A gain peak (mostly the symmetric N-H stretch of weakly hydrogen-bonded NH2 bonded to Al; the higher in wavenumber of 2 such) in the infrared difference spectrum (after less before, reacting groups only, field normal to the surface, 20 cm-1 line width) of the step N-H* + MoO2Cl2 → N-MoO2Cl* + HCl on AlN(10-10), with one NH2 on each top Al and one H on each top N (0.9 nm² cell) was studied in r2SCAN+rVV10 (remark: not checked against measurements; the product may have lower forms), where its infrared intensity gained (per cell, as that of one line of the same height) equals 7.2 km/mol.
Within DFT (PBEsol), the band of the antisymmetric deformation of CH3 bonded to Si (2 modes per cell) at the reacting site after the step O-H* + SiMe2(NMe2)2 → O-SiMe(NMe2)2* + CH4 on (101)-oriented alpha-cristobalite SiO2 with 4.9 Q3 Si-OH surface sites per nm² (supercell cross-section 1.6 nm²) (remark: not checked against measurements; the product may have lower forms; rough, from few k-points) is found to have an infrared intensity (per cell, summed over both in-plane directions) of 2.8 km/mol.